{"formula": "Bi4Si3O12", "sg": "I-43d", "case": "Mo substituting for Si, 1 in 6", "xc": "r2SCAN", "mean distance between the dopant and its 4 nearest neighbours [Å]": 1.863, "lattice volume change on a per-atom basis [%]": 2.901}
{"formula": "AgNi2IrO6", "sg": "#146", "case": "Se on the O site (4-fold site), 1 out of 24", "xc": "PBEsol", "remark": "doubtful: a label or description may not fit the structure that was computed", "mean distance between the dopant and its 4 nearest neighbours [Å]": 2.391}